DFT results

| Formula | Symmetry | System | Functional | Remark | Result |
|---|---|---|---|---|---|
| Ir | Fm-3m | under a constant hydrostatic pressure of 4 GPa, in tension along [111], other stresses relaxed, stress and strain counted from the hydrostatic state | DFT (r2SCAN) | past the first instability in r2SCAN | ρv² of the slowest elastic wave at 10% elongation 86.9 GPa; ρv² of the slowest elastic wave at 15% elongation 15.2 GPa |
| gaseous Mo(PhEt)(CO)3 | - | name: tricarbonyl(ethylbenzene)molybdenum | B2GP-PLYP-D3(BJ)//ωB97X-D3(BJ) | not checked against measurements | vertical ionisation energy (VIE) 7.59 eV; adiabatic IE 7.29 eV; adiabatic EA 0.31 eV; negative-ion vertical detachment energy 0.92 eV |
| dissociative ionization of gaseous SnH(OH)3 into Sn(OH)3 + H⁺ + 2 e⁻ by electron impact | - | - | r²SCAN-D4//ωB97X-D3(BJ) | not checked against measurements | thermochemical threshold E_th(0 K) 16.46 eV |
| H2O2 adsorbed on hydroxylated rutile SnO2(110), with 4.7 terminal OH and 4.7 bridging OH per nm² | - | intact molecule, surface coverage 0.78 nm^-2 | ωB97M-V//r²SCAN+rVV10 | not checked against measurements; depends on the slab's thickness | E_ads (negative for stable adsorption) -0.59 eV |
| HF-mediated Si–Sn bond scission in the SiGeSn model cluster Si(OH)3-SnH3 in water | - | microsolvated by 3 extra waters, 1 mol/L etchant, associative route | LC-ωPBE-D3(BJ)/SMD//B3LYP-D4 | this method missed its lab check | Gibbs free energy of the product complex relative to the separated reactants at 25 °C -89.1 kJ mol⁻¹ |
| bare non-crystalline InGaZnO4 | - | Cl atom (bonded to Hf, and to Zn of the surface) of intact adsorbed HfCl4, θ = 0.86 nm⁻² | HSE06 ΔSCF on r²SCAN+rVV10 geometries | its lab check passed, but had no case like this; one small patch, and a learned potential made the glass | BE(Cl 2p3/2) relative to E_vac of the surface prior to adsorption (single-line experimental calibration) 205.06 eV |
| As substituting for Si at the (112)[1-10] symmetric tilt grain boundary in C11b WSi2 | - | one solute atom per 0.82 nm² | DFT (r2SCAN) | not checked against measurements | Rice-Wang embrittlement energy per solute atom, signed negative for embrittlers and positive for cohesion enhancers, solute at its lowest-energy site on either fracture surface -1.24 eV; Δ(2γ_int), solute at its most stable site on either fracture surface -0.24 J m⁻²; E_seg^FS (substitutional in bulk WSi2 → lowest-energy site on either fracture surface, negative = bound) -2.04 eV |
| amorphous In-Ga-Zn oxide (In:Ga:Zn = 1:3:6) | - | O atom (bonded to 2 Ga and 1 Zn at 1.79 to 1.96 Å), defect-free, quenched sample 1 | r²SCAN with semicore states | such values missed their lab check; a learned potential made the glass | NQCC C_Q for ¹⁷O 4.91 MHz |
| interstitial O in amorphous In-Ga-Zn-O with an In:Ga:Zn atomic ratio of 5:1:6 | - | charge 0, as a peroxide ion, with O bonded to Zn at 2.05 Å, Zn at 2.16 Å, In at 2.22 Å, and O bonded to Zn at 1.94 Å, Zn at 2.24 Å, In at 2.32 Å, Zn at 2.46 Å | DFT (r2SCAN) | a learned potential made the glass | O–O bond length 1.485 angstrom; highest harmonic LVM wavenumber of the defect in a rigid host 867 cm-1; avg. Bader charge per atom of that O -0.72 e |
| BPSG with an atomic ratio B:P:Si = 3:2:14 (modeled as Si28B6P4O75) | - | one HCl molecule | transition-state theory on r²SCAN on r²SCAN+rVV10 geometries | not checked against measurements; the glass is a bond-switching model; may hold only below about 10^4 Pa; for the intact gas, which may also react with the glass; uncertain by an order of magnitude or more; a real film may be far more permeable; in some cells the gas reacts beyond the saddle, or the top is approximate, as no saddle converged | log₁₀[P/(mol m⁻¹ s⁻¹ Pa⁻¹)] for the dilute gas at 25 °C, 5-cell median -37.2 |
| wurtzite AlN with Sc on 33.3% of the cation sites, with the dopants filling whole columns along c | - | stress-free, Al32Sc16N48 cell | DFT-PBEsol | the same calculation in HSE06 missed its lab check | calculated band gap E_g (counting any defect levels) 3.21 eV |
| the gas-phase ion-pair formation e⁻ + Hf(NH2)2(NMe2)2 → Hf(NH2)(NMe2)2⁺ + NH2⁻ + e⁻ | - | - | r²SCAN-D4//ωB97X-D3(BJ) | not checked against measurements | thermochemical threshold E_th(0 K) 9.29 eV |
| amorphous Si3N4 with 4.3×10¹⁴ cm⁻² NH2 and 4.3×10¹⁴ cm⁻² NH | - | reaction N-H* + Ta(NtBu)(NMe2)3 → N-Ta(NtBu)(NMe2)2* + HNMe2 (Ta(NtBu)(NMe2)3 = (tert-butylimido)tris(dimethylamido)tantalum), surface cell area 1.16 nm² | r²SCAN+rVV10 | its edge-sharing tetrahedra may be unusually reactive; one patch of a glass that a learned potential made; the slab has a lower form | final-state (FS) bond length of the new Ta–N bond 2.01 angstrom |
| CH3C(CH)O on Mo(321) | - | - | r²SCAN+rVV10//rev-vdW-DF2 | the same calculation in rev-vdW-DF2 missed its lab check | energy of formation from CH4(g), H2O(g) and H2(g) 1.22 eV |
| clean (110) surface of RuAl | - | surface Ru atom (bonded to 6 Al and 4 Ru, and to C of the adsorbate; level with the adsorbate-free surface's top heavy atom) beside intact adsorbed COS, θ = 1.00 nm⁻² | RPBE ΔSCF on r²SCAN+rVV10 geometries | its lab check passed, but had no case like this; its calibration, in a metal, may not carry over; at best metastable, as a reacted form is lower | Ru 3d5/2 BE (vs. E_F, one-point calibration to experiment) 278.93 eV |
| *Ti(NH2)Cl4 → *Ti(NH2)Cl3 + *Cl on the N/Ti-terminated TiN(100) facet | - | - | r²SCAN+rVV10//rev-vdW-DF2 | the same calculation in rev-vdW-DF2 missed its lab check | energy barrier for the surface reaction from the adsorbed initial state 0.77 eV |
| interstitial O in amorphous In-Ga-Zn oxide (In:Ga:Zn = 5:1:3) | - | at a site where it rests at charge 0 as a peroxide ion, with O bonded to In at 2.17 Å, In at 2.21 Å, and O bonded to Zn at 2.00 Å, Zn at 2.07 Å, Zn at 2.19 Å | HISS | a learned potential made the glass; not checked against measurements, and a related check on crystals missed; a single hole may be bound too weakly; one site in one model | trap depth E_c − E_t (−1/0) 1.22 eV; trap depth E_c − E_t (−2/−1) 1.48 eV; trap level E_t − E_v (−1/0) 1.83 eV; trap level E_t − E_v (−2/−1) 1.56 eV |
| wurtzite ZnO | P63mc | S on O's site next to a vacancy of Zn, charge 0, atom: Zn with 3 O at 1.97 to 1.98 Å and 1 S at 2.36 Å, 2.0 Å from the defect | DFT (r2SCAN) | - | ground-state Bader charge of Zn 1.16 e; defect-induced change in the Bader charge on zinc -0.11 e |
| amorphous In2O3 (a-In2O3) | - | O atom (bonded to 3 In at 2.05 to 2.08 Å), defect-free, melt-quenched sample 2 | HSE06 on r²SCAN geometries | such values missed their lab check; a learned potential made the glass | NQCC C_Q for ¹⁷O 5.15 MHz |
| Si2H6 adsorbed on bare TiSi2(001), Strukturbericht type C54 | - | coverage 0.64 per nm², reacted: split into 2 × SiH3 (on Si and Ti), 1 Si-Si bond opened | RPBE | not checked against measurements; the thin slab distorts; the surface is metastable, as it has a lower form; other products may be lower | reaction energy for chemisorption from the gas, with reaction at the surface (negative = exothermic) -1.06 eV |
| non-crystalline HfO2 with 6.7 surface OH per nm² | - | reaction O-H* + O-Hf(NEtMe)3* → (O)2Hf(NEtMe)2* + HNEtMe (later ligand exchange; following O-H* + Hf(NEtMe)4 → O-Hf(NEtMe)3* + HNEtMe; the grafted Hf is bonded to two O and one OH of the surface), 1.19 nm² supercell | r²SCAN+rVV10 | one patch of a glass that a learned potential made | zero-point correction to the activation barrier, from the start of the path -0.06 eV |
| diamond-cubic Ge | Fd-3m | Al on Ge's site next to a vacancy of Ge, at the measured lattice, charge -3, atom: Ge with 3 Ge at 2.46 to 2.53 Å and 1 Al at 2.72 Å, 2.2 Å from the defect | HSE06 ΔSCF on r²SCAN geometries | such values missed their lab check; one k-point can split like atoms by about 0.3 eV | Ge 2p XPS chemical shift relative to the defect-free host -1.01 eV |
| near-interface N_O plus H in an a-Al2O3/a-InGaZn4O7 stack | - | depth in a-InGaZn4O7 = 6.4 Å, relative to interface 1 | hybrid DFT (HSE06) | one site in one model | total spin moment in charge state +1 1 μ_B; Hirshfeld spin on the main spin-bearing atom, N, q = +1 0.65 μ_B |
| gas-phase dissociation Ru(dmbd) → Ru + dmbd | - | dmbd: 2,3-dimethylbutadiene | PBE0-D3(BJ)//ωB97X-D3(BJ) | not checked against measurements; an atom's spin-orbit lowering may be too small | dissociation energy at 0 K 2.35 eV |